Calculated properties

O vacancy in the near-interface region of crystalline monoclinic HfO2(001) on amorphous SiO2, 2.0 Å into the amorphous SiO2 from interface 1, at a site bonded to 2 Si by TASK (remark: one site in one model; a nearby site is lower; a lower state of another sort isn't counted; the same calculation in HSE06 missed its lab check) -> ε(+2/0) − E_VBM (monoclinic HfO2) 3.32 eV